Within PBEsol+DMFT, VAu4 (No. 12) (biaxial ε∥ = -0.8%, (001) plane) is found to have a maximum PM-phase persistent d-shell moment of 2.594 μ_B and an instantaneous d-shell moment (maximum over sites) of 2.977 μ_B. rock-salt YN (No. 225) was studied in r2SCAN meta-GGA (remark: without LO-TO splitting), where its highest phonon wavenumber at q = 0 (without LO–TO splitting) equals 205 cm⁻¹. Within SOGGA, Sn3Sb2Se6 (P-31m) is found to have a density of electronic states g(E) within roughly 0.4 eV on either side of the Fermi level of 0.172 states/eV per atom. Within GLLB-SC, MgScAlTe4 (I-4) is found to have an electron band mass of 0.56 m₀. Within r2SCAN+rVV10, Rb2TaNbO6 (No. 44) (using the K2TaNbO6 cell parameters) (remark: doubtful) is found to have an orientationally averaged effective hole mass (harmonic average) of 1.445 m₀. Within HSEsol, NbAs (No. 109) (uniaxial [110] strain of -1.5%) is found to have a strain energy per atom of 4.654 meV/atom and an axial stress under uniaxial loading (tensile positive) of -5.949 GPa. Pd3Pb (Pm-3m) was studied in AM05, where its R at 589 nm equals 70.28 %, its n at 589 nm equals 3.083, its extinction coefficient k at 589 nm equals 4.983, its n at 193 nm equals 1.174 and its extinction coefficient k at 193 nm equals 1.817. NaBiTi2O6 (No. 12) was studied in HISS, where its isotropic aggregate VS equals 3.054 km/s and its Debye temperature from elastic constants equals 408.9 K. Nb3VO8 (No. 47) was studied in r2SCAN meta-GGA, where its total magnetic moment per atom equals 0.27 μB/atom. Within HSE06 hybrid DFT, ZnCu7 (No. 225) is found to have a density of electronic states g(E) within roughly 0.2 eV on either side of the Fermi level of 0.225 states/eV per atom. MoP2 (No. 12) (uniaxial [001] strain of +1.2%) was studied in r2SCAN meta-GGA, where its density of electronic states g(E) within roughly 0.2 eV on either side of the Fermi level equals 0.205 states/eV per atom, its strain energy per atom equals 1.989 meV/atom and its axial stress under uniaxial loading (tensile positive) equals 3.787 GPa. Within N12-SX, CsCl-type NiHf is found to have a density of electronic states g(E) within roughly 0.2 eV on either side of the Fermi level of 0.583 states/eV per atom and a Fermi-surface average of vF of 6.614 10⁵ m/s.